Calculations on Zr3CNS (space group P-3m1) with r2SCAN yield a colour parameter L* of 82, a CIE a* of -4, a yellowness (b*) of 16 and a C* (CIELAB color) of 17.

With r²SCAN+U shifted to the HSE06 gap, we obtain for the barium cobalt fluoride BaCoF5 (space group C2/m) a n (λ = 589 nm, E at 50° to a) of 1.60, a RI at 589 nm (along b) of 1.61 and a 589 nm refractive index for polarization 30° off the c-axis of 1.72.

With HSE06, we obtain for the lanthanum lead arsenide La5Pb3As (space group P63/mcm) a theoretical SOC-corrected band gap of 0.00 eV.

With r²SCAN+rVV10, we obtain for C16H28Cl2N4PdS2 (space group P-1) a nearest-neighbour H–C distance of 1.08 angstrom, a nearest-neighbour N–C distance of 1.35 angstrom, a nearest-neighbour C–S distance of 1.81 angstrom, a nearest-neighbour Pd–C distance of 2.02 angstrom and a nearest-neighbour Pd–Cl distance of 2.32 angstrom.

With r²SCAN+rVV10, we obtain for AgTeCl (space group C2/m) a resistivity–mean free path product along the worst axis of 140 ×10⁻¹⁶ Ω m².

With r2SCAN, we obtain for the Y-Rh-In compound YRh4In3 (space group R-3m) a resistivity–mean free path product along the worst axis of 36.1 ×10⁻¹⁶ Ω m².

Calculations on the Ca-Mg-Pt compound Ca2MgPt2 (space group Immm) with r2SCAN yield an Im ε_inter at ħω = 3 eV of 9.5 and an Im ε_inter at ħω = 5 eV of 5.2.

With r2SCAN, we obtain for CsCo2Se2 (space group I4/mmm) a band gap pressure coefficient of 0.9 meV/GPa, a theoretical volumetric deformation potential of the energy gap of -0.04 eV, a theoretical derivative of the smallest direct gap with respect to ln V of -0.63 eV, a logarithmic volume derivative of the magnetic moment of 0.27 and a bulk modulus of elasticity of 39.3 GPa.

Calculations on BaLaCuTe2Se (space group Cmcm) with r²SCAN+rVV10 shifted to the HSE06 gap yield a refractive index along the a axis at 589 nm of 3.14, a RI at 589 nm (along b) of 3.23 and a n_c(589 nm) of 3.11.

With r²SCAN+U, we obtain for the magnesium nickel aluminum oxide MgNiAl4O8 (space group R3m) an E(VB) − E(VB−1) in the spin channel of the valence-band maximum of 0.00 eV.

Calculations on Sr2Pt4P3 (space group I-4m2) with r2SCAN yield a mean Bader basin volume V_Bader of Sr of 16.4 Å³, a mean Bader basin volume V_Bader of Pt of 22.2 Å³ and a mean Bader basin volume V_Bader of P of 16.0 Å³.

Calculations on the Rh-Pd-Al compound Rh2PdAl3 (space group P4/mmm) with r2SCAN yield an unscreened plasma frequency of 5.29 eV, a v_F,rms of 6.94 ×10⁵ m/s, a ρ_0λ product of 14.0 ×10⁻¹⁶ Ω m², a smallest principal plasma frequency of 4.44 eV, an ω_p,max of 6.68 eV and a ρλ along the most favorable axis of 9.68 ×10⁻¹⁶ Ω m².

Calculations on the Y-Cu-Bi compound Y12Cu5Bi (space group Immm) with r2SCAN yield an Y 4d projected DOS at the Fermi level (states/eV per Y atom) of 0.91, a Cu 3d projected DOS at the Fermi level (states/eV per Cu atom) of 0.099, a Bi 6s projected DOS at the Fermi level (states/eV per Bi atom) of 0.022 and a Bi 6p projected DOS at the Fermi level (states/eV per Bi atom) of 0.11.

Calculations on the calcium hafnium zirconium phosphide Ca2HfZrP4 (space group P2/m) with r2SCAN yield an Im ε_inter at ħω = 0.5 eV of 1.3, an Im ε_inter at ħω = 0.75 eV of 0.41, an Im ε_inter at ħω = 1 eV of 4.8, an Im ε_inter at ħω = 1.25 eV of 18, an Im ε_inter at ħω = 1.5 eV of 20 and an Im ε_inter at ħω = 2 eV of 15.

Calculations on C7H8N2O3 (space group Pnma) with r²SCAN+rVV10 yield a nearest-neighbour H–N distance of 1.01 angstrom, a nearest-neighbour C–H distance of 1.08 angstrom, a nearest-neighbour O–N distance of 1.24 angstrom, a nearest-neighbour C–N distance of 1.34 angstrom and a nearest-neighbour C–O distance of 1.36 angstrom.

Calculations on the lanthanum platinum tin silicide La2Pt4SnSi3 (space group P-4m2) with r2SCAN yield a number of 5d electrons per lanthanum atom in filled states of 2.2, a barycentre of the filled part of the La 5d band referenced to the Fermi energy of -2.92 eV, a number of 4f electrons per lanthanum atom in filled states of 0.2, a barycentre of the filled part of the La 4f band referenced to the Fermi energy of -2.36 eV, a number of 5d electrons per platinum atom in filled states of 8.9 and a barycentre of the filled part of the Pt 5d band referenced to the Fermi energy of -4.08 eV.